{"formula": "C₂₀H₂₄As₂Cl₂O₄S₄", "sg": "P-1", "xc": "r²SCAN+rVV10", "m_h* along a [m_0]": 6.9, "effective hole mass along a direction tilted 11° from the c axis [m_0]": 8.3, "hole effective mass at 2° from the normal to the ac plane [m_0]": 40}
{"formula": "Na₅NbO₅", "sg": "C2/c", "xc": "r2SCAN meta-GGA", "hole effective mass at 6° from the normal to the bc plane [m_0]": 4.7, "effective hole mass along a direction tilted 6° from the c axis [m_0]": 21, "effective mass of holes in the b direction [m_0]": 41}